Calculated properties

Pm2O3 [P-3m1], at 600 K | r2SCAN | κ_lat (a axis) 2.8 W m⁻¹ K⁻¹ | phonon thermal conductivity along b 2.8 W m⁻¹ K⁻¹ | lattice thermal conductivity along the c axis 2.7 W m⁻¹ K⁻¹
Mg₅CuO₆ [C2/m], absolute temperature 600 K | r2SCAN | lattice contribution to the thermal conductivity 6.7 W m⁻¹ K⁻¹ | k_L (no isotope scattering) 6.7 W m⁻¹ K⁻¹ | lattice thermal conductivity κ_L for 100 nm grains 5.0 W m⁻¹ K⁻¹ | lattice component of thermal diffusivity 1.6 mm²/s | heat capacity at constant volume (C_v) 4.11 MJ/(m³ K) | mode-heat-capacity-weighted average anharmonic linewidth as a percentage of frequency 3.5
TaLi₆KO₆ [R3̄m], absolute temperature 300 K | r2SCAN | lattice contribution to the thermal conductivity 7.8 W m⁻¹ K⁻¹ | k_L (no isotope scattering) 7.9 W m⁻¹ K⁻¹ | lattice thermal conductivity κ_L for 100 nm grains 5.5 W m⁻¹ K⁻¹ | lattice component of thermal diffusivity 2.6 mm²/s | heat capacity at constant volume (C_v) 3.01 MJ/(m³ K) | mode-heat-capacity-weighted average anharmonic linewidth as a percentage of frequency 1.8
GeSi3O8 [P3221], at 600 K | r2SCAN | κ_lat (a axis) 2.0 W m⁻¹ K⁻¹ | phonon thermal conductivity along b 2.0 W m⁻¹ K⁻¹ | lattice thermal conductivity along the c axis 3.9 W m⁻¹ K⁻¹
SrRuTeO6 [P312], at 300 K | r2SCAN | lattice contribution to the thermal conductivity 4.9 W m⁻¹ K⁻¹ | k_L (no isotope scattering) 4.9 W m⁻¹ K⁻¹ | lattice thermal conductivity κ_L for 100 nm grains 3.5 W m⁻¹ K⁻¹ | lattice component of thermal diffusivity 2.2 mm²/s | heat capacity at constant volume (C_v) 2.22 MJ/(m³ K) | mode-heat-capacity-weighted average anharmonic linewidth as a percentage of frequency 2.5
ZnNi4O5 [C2/m], at 600 K | r²SCAN+U | κ_lat (a axis) 8.4 W m⁻¹ K⁻¹ | phonon thermal conductivity along b 10 W m⁻¹ K⁻¹ | lattice thermal conductivity along the c axis 8.5 W m⁻¹ K⁻¹
wollastonite-2M (monocalcium silicate), absolute temperature 600 K | r2SCAN | lattice contribution to the thermal conductivity 2.7 W m⁻¹ K⁻¹ | k_L (no isotope scattering) 2.7 W m⁻¹ K⁻¹ | lattice thermal conductivity κ_L for 100 nm grains 2.3 W m⁻¹ K⁻¹ | lattice component of thermal diffusivity 0.98 mm²/s | heat capacity at constant volume (C_v) 2.75 MJ/(m³ K) | mode-heat-capacity-weighted average anharmonic linewidth as a percentage of frequency 4.2
6H-zinc monosulfide, absolute temperature 600 K | r2SCAN | κ_lat (a axis) 13 W m⁻¹ K⁻¹ | phonon thermal conductivity along b 13 W m⁻¹ K⁻¹ | lattice thermal conductivity along the c axis 12 W m⁻¹ K⁻¹
ordered CuIn₀.₅Ga₀.₅O₂ [P3̄m1], absolute temperature 600 K | r2SCAN | lattice contribution to the thermal conductivity 6.2 W m⁻¹ K⁻¹ | k_L (no isotope scattering) 6.2 W m⁻¹ K⁻¹ | lattice thermal conductivity κ_L for 100 nm grains 4.3 W m⁻¹ K⁻¹ | lattice component of thermal diffusivity 2.0 mm²/s | heat capacity at constant volume (C_v) 3.16 MJ/(m³ K) | mode-heat-capacity-weighted average anharmonic linewidth as a percentage of frequency 5.0
Al2AsP [I-42d], at 300 K | r2SCAN | κ_lat (a axis) 46 W m⁻¹ K⁻¹ | phonon thermal conductivity along b 46 W m⁻¹ K⁻¹ | lattice thermal conductivity along the c axis 45 W m⁻¹ K⁻¹
GdPS [Pnma], absolute temperature 600 K | r2SCAN | κ_lat (a axis) 3.4 W m⁻¹ K⁻¹ | phonon thermal conductivity along b 4.3 W m⁻¹ K⁻¹ | lattice thermal conductivity along the c axis 1.7 W m⁻¹ K⁻¹
ytterbium dichloride [Pbca], absolute temperature 300 K | r2SCAN | lattice contribution to the thermal conductivity 1.4 W m⁻¹ K⁻¹ | k_L (no isotope scattering) 1.4 W m⁻¹ K⁻¹ | lattice thermal conductivity κ_L for 100 nm grains 1.1 W m⁻¹ K⁻¹ | lattice component of thermal diffusivity 0.88 mm²/s | heat capacity at constant volume (C_v) 1.60 MJ/(m³ K) | mode-heat-capacity-weighted average anharmonic linewidth as a percentage of frequency 4.0